DFT results

a-InGaZnO4 cooled at a rate of 270 × 10¹² K/s, In atom (bonded to 4 O; to 5 O without the defect; 2.36 Å from the defect) at an O vacancy holding one H (charge -1; as H on metal; the missing O was bonded to 2 In and 2 Ga; nearest metals Ga at 2.1 Å, In at 2.4 Å, Ga at 2.4 Å, In at 2.8 Å and In at 3.2 Å); HSE06 on r2SCAN geometries (remark: such values missed their lab check, which had only other elements; a learned potential made the glass; it may ionize in a larger cell; metals trap two of the electrons, and in HSE06 such forms are almost never as stable as charge +1; includes a lasting rearrangement of the glass); quadrupole coupling C_Q of ¹¹⁵In 353 MHz